First-principles data

formula	space group	system	theory	result
rhombohedral Li2PtGe2	R-3m	spin-orbit: if heavy	Eliashberg theory (on r2SCAN's linear response, with PBEsol's spin-orbit correction)	clean-limit coherence length (r2SCAN, with any SOC correction) 1629 nm; electron–phonon coupling constant times mean square phonon energy (r2SCAN, including any spin–orbit correction) 141 meV²
tetragonal Nb2Pb2Te	P4/nmm	spin-orbit: if heavy	Eliashberg theory (on r2SCAN's linear response, with PBEsol's spin-orbit correction)	clean-limit coherence length (r2SCAN, with any SOC correction) 69 nm; electron–phonon coupling constant times mean square phonon energy (r2SCAN, including any spin–orbit correction) 156 meV²; thermodynamic critical field Hc at 0 K 42 mT